With B3LYP-D4/C-PCM, we obtain for the third TS in the Ge-O bond-breaking reaction between OH⁻(aq) and the GeO2 model cluster GeCl2(OH)-OGeH3 (3 further explicit waters, etchant at 1 mol/L, associative path; at this point: 3 H transfers) a Ge-O distance (bond to the leaving group) of 1.861 Å and a magnitude of the imaginary frequency of 682 cm-1.
Calculations on the first transition state in the aqueous cleavage of the Ge-O bond of Ge(OH)3-OSiH3 (a cluster model of SiGe's oxide) by NH3 (3 further explicit waters, etchant at 1 mol/L, associative path; at this point: Ge-N forms) with B3LYP-D4/C-PCM yield a Ge-O distance (bond to the leaving group) of 1.812 Å, a magnitude of the imaginary frequency of 125 cm-1, a Ge-N distance (forming bond) of 2.830 Å and an angle between the forming bond and the bond to the leaving group of 174 degrees.
Calculations on the second intermediate in the aqueous cleavage of the Ge-O bond of GeCl3-OGeH3 (a cluster model of GeO2) by water (3 further explicit waters, in pure water, associative path; at this point: adduct) with B3LYP-D4/C-PCM yield a Ge-O distance (bond to the leaving group) of 1.790 Å.
With B3LYP-D4/C-PCM, we obtain for the first intermediate in the aqueous cleavage of the Ge-O bond of Ge(OH)3-OSiH3 (a cluster model of SiGe's oxide) by H2SO4 (3 further explicit waters, etchant at 1 mol/L, its parts already together, associative path; at this point: adduct) a Ge-O distance (bond to the leaving group) of 1.768 Å.
With B3LYP-D4/C-PCM, we obtain for the third intermediate in the aqueous cleavage of the Ge-O bond of GeCl(OH)2-OGeH3 (a cluster model of GeO2) by water (3 further explicit waters, in pure water, associative path; at this point: adduct) a Ge-O distance (bond to the leaving group) of 1.924 Å.
With B3LYP-D4/C-PCM, we obtain for the second intermediate in the aqueous cleavage of the Ge-O bond of Ge(OH)3-OGe(OH)3 (a cluster model of GeO2) by H2O2 (keeping its O-O bond) (3 further explicit waters, etchant at 1 mol/L, associative path; at this point: adduct) a Ge-O distance (bond to the leaving group) of 2.016 Å.
Calculations on the first intermediate in the aqueous cleavage of the Ge-O bond of Ge(OH)2F-OGe(OH)3 (a cluster model of GeO2) by water (3 further explicit waters, in pure water, associative path; at this point: adduct) with B3LYP-D4/C-PCM yield a Ge-O distance (bond to the leaving group) of 1.782 Å.
Calculations on the first intermediate in HF-induced Ge–O bond rupture in water for a Ge(OH)3–OGe(OH)3 cluster representing GeO2 (3 further explicit waters, etchant at 1 mol/L, associative path; at this point: adduct) with B3LYP-D4/C-PCM yield a Ge-O distance (bond to the leaving group) of 1.892 Å, a Ge-F distance (new bond) of 1.875 Å and an angle between the new bond and the bond to the leaving group of 179 degrees.
Calculations on the INT2 structure on the aqueous-phase pathway for Ge–O scission of Ge(OH)F2-OGe(OH)3 (a molecular model of GeO2) by the HF2⁻ anion (3 further explicit waters, etchant at 1 mol/L, associative path; at this point: adduct) with B3LYP-D4/C-PCM yield a Ge-O distance (bond to the leaving group) of 1.880 Å.
With B3LYP-D4/C-PCM, we obtain for the second intermediate in the aqueous cleavage of the Ge-O bond of Ge(OH)2F-OSiH3 (a cluster model of SiGe's oxide) by acid hydrolysis with H3O⁺ (3 further explicit waters, etchant at 1 mol/L, associative path; at this point: adduct) a Ge-O distance (bond to the leaving group) of 2.037 Å.
With B3LYP-D4/C-PCM, we obtain for the first intermediate in HF-induced Ge–O bond rupture in water for a Ge(OH)2F–OGe(OH)3 cluster representing GeO2 (3 further explicit waters, etchant at 1 mol/L, associative path; at this point: adduct) a Ge-O distance (bond to the leaving group) of 1.794 Å.
Calculations on the third transition state in the aqueous cleavage of the Ge-O bond of GeF3-OGe(OH)3 (a cluster model of GeO2) by F⁻ (3 further explicit waters, etchant at 1 mol/L, associative path; at this point: 3 H transfers) with B3LYP-D4/C-PCM yield a Ge-O distance (bond to the leaving group) of 1.899 Å and a magnitude of the imaginary frequency of 561 cm-1.